* IrCu8 (I4/mmm), (110)-oriented surface, 10.8 Å film: vdW-DF2 density of states within about 0.2 eV of the Fermi energy 0.427 states/eV per atom